Simulation summary

[PBEsol + dilute-defect thermodynamics] CuAl₂ (copper dialuminide) in I4/mcm, #140, Vac_Cu (remark: the same calculation in r2SCAN missed its lab check on diffusion in compounds): Arrhenius formation energy at 300 °C at exact stoichiometry = 0.84 eV, Arrhenius formation energy at 300 °C in Al-rich material (0.2 at.% excess Al) = 0.38 eV, Arrhenius formation energy at 300 °C in Cu-rich material (0.2 at.% excess Cu) = 1.30 eV
[B2GP-PLYP-D3(BJ)//ωB97X-D3(BJ)] gas-phase dissociative ionization e⁻ + Ti(C5Me5)(OMe)3 → Ti(OMe)3 + C5Me5⁺ + 2 e⁻ (remark: not checked against measurements): thermodynamic threshold (T = 0 K) = 10.00 eV